First-principles data

tetragonal N7 Ti6 Zr1 in I4/mmm | BEEF-vdW | DOS within ~0.4 eV of E$_F$ 0.450 states/eV per atom
monoclinic Bi1 Sc2 Se1 in C2/m | DFT (LDA) | DOS within ~0.4 eV of E$_F$ 0.510 states/eV per atom